Calculations on Zn replacing Hg (ZnHg) in tetragonal Ag1 Cu1 Hg1 Se4 Si1 (I-4) (1 in every 4 substituted) with HSE yield a substitutional energy of -0.8 eV. With r²SCAN, we obtain for the (010) surface of orthorhombic Hf1 N5 Ti4 (Immm) (8.6 Å thick film) an E_vac − EF of 2.5 eV.